Computed values

Crystal & Space group & Functional & Remark & Energy of mixing from La2Zr2O7 and Lu2Zr2O7 in the Fd-3m structure [meV/atom] \\
\hline
La₃LuZr₄O₁₄ & R3̄m, No. 166 & DFT (PBE) & doubtful: it includes the strain energy of another functional's geometry & 4.592 \\